Simulation summary

crystal, system, theory, remark, net Bader charge of the iridium atom in the ground state [e], "final-state Bader charge of Ir, including the core-hole charge [e]"
(111) surface of iridium with 25% of its fcc hollows occupied by oxygen in a 2×2 superstructure, "surface Ir atom (bonded to 9 Ir, and to Cl and Ta of the adsorbate; 1.2 Å below the adsorbate-free surface's top heavy atom) beside reacted TaCl5 (split into Cl4Ta (on Ir and O) and Cl (on Ir)), adsorption density 0.98 nm⁻²", r2SCAN on r2SCAN+rVV10 geometries, other products may be lower, 0.03, -0.12